First-principles data

ZnAs2 in P43212, germanium-on-arsenic substitution (GeAs), site 8b at 0.17 0.69 0.45 by r2SCAN with HSE06 band edges (remark: further charges may be stable) => zero-phonon line (ZPL) for electron capture at q = 0 1.24 eV, Franck–Condon shift for electron capture at charge 0 0.13 eV, mean phonon energy Eph for capture of an electron by the 0 charge state 24 meV, lower limit on the Huang–Rhys factor for electron capture by a center of charge 0 5.3, classical energy barrier to non-radiative electron capture by the defect in charge state 0 2.41 eV, luminescence band maximum for radiative capture of an electron by the defect with charge 0 1.11 eV
MgCdSn2As4 in I-4, tin-site vacancy (VSn), site 2d at 0 0.5 0.75 by r2SCAN+rVV10 with HSE06 band edges => zero-phonon line (ZPL) for electron capture at q = +2 0.57 eV, Franck–Condon shift for electron capture at charge +2 0.49 eV, mean phonon energy Eph for capture of an electron by the +2 charge state 13 meV, lower limit on the Huang–Rhys factor for electron capture by a center of charge +2 37.1, classical energy barrier to non-radiative electron capture by the defect in charge state +2 0.00 eV